Computed values

Sc3Ni6Sn5 (space group Immm) by DFT-r2SCAN → bulk modulus B0 119 GPa
orthorhombic KBaPS4 (space group Pnma, No. 62) by DFT-r2SCAN → bulk modulus B0 19 GPa
orthorhombic BaLa3Te4 (space group Cmmm, No. 65) by DFT-PBEsol → bulk modulus B0 53 GPa
orthorhombic Ag2CdGaSe4 (space group Pmn2_1, No. 31) by r²SCAN+rVV10 → bulk modulus B0 54 GPa
cubic MgIr2Si (space group Fm-3m, No. 225) by DFT-r2SCAN → bulk modulus B0 238 GPa
Ca3HgCo16O32 (space group P1) by r²SCAN+U → bulk modulus B0 104 GPa
hexagonal ZnHf4N3 (space group P6_3/mmc, No. 194) by DFT-PBEsol → bulk modulus B0 200 GPa
Ca4FeZr4Ge7O28 (space group P1) by DFT-r2SCAN → bulk modulus B0 116 GPa